Task: estimate the r2SCAN+rVV10 result for Fm-3m DyH2(111) on Cmcm BaPdS2(110) (remark: this method failed a lab check: work of separation).
Answer: work of separation 1.63 J/m²

Q: What does r2SCAN+rVV10 give for a zinc tin arsenide (100) [I-42d]/zinc tin phosphide (100) [I-42d] junction, lattice match 2?
A: The work of separation is 1.80 J/m², the shortest distance across is 2.34 Å and the interface dipole is -0.12 eV.